With HSE06-D3//r2SCAN+rVV10, we obtain for H$_2$O$_2$ adsorbed on H-terminated Si(100)-(2×1) with one H per dimer atom (coverage 0.85 per nm², reacted: split into O (on Si) and OH2 (unbound), 1 O-O and 1 O-H bonds opened and 1 O-H bond formed) (remark: not checked against measurements; other products may be lower) an adsorption energy of the reacted state relative to the gas-phase molecule (negative if exothermic) of -5.24 eV.
With r2SCAN+rVV10, we obtain for atomic F adsorbed on amorphous SiO2 with 2.1 OSiMe3 and 2.1 OH per nm² (coverage 0.69 per nm², reacted: on 1 Si, CH3 came loose from the slab, and in the surface 1 Si-C bond opened) (remark: not checked against measurements; one small patch, and a learned potential made the glass; the surface is metastable, as it has a lower form; other products may be lower) an adsorption energy of the reacted state relative to the gas-phase molecule (negative if exothermic) of -3.28 eV.
With RPBE-D3//r2SCAN+rVV10, we obtain for HF on non-crystalline HfO$_2$ with 6.7 F per nm² (coverage 0.84 per nm², reacted: split into F (on Hf) and H (on O), 1 F-H bond opened) (remark: not checked against measurements; one small patch, and a learned potential made the glass; the surface is metastable, as it has a lower form; other products may be lower) an adsorption energy of the reacted state relative to the gas-phase molecule (negative if exothermic) of -1.21 eV.
Calculations on hexafluorobutadiene adsorbed on Ru(0001), with a quarter layer of O in hcp hollows (2×2) (coverage 0.99 per nm², reacted: split into F (on Ru) and C4F5 (on O and Ru), 1 C-F bond opened) with rev-vdW-DF2 (remark: not checked against measurements; other products may be lower) yield an adsorption energy of the reacted state relative to the gas-phase molecule (negative if exothermic) of -2.56 eV.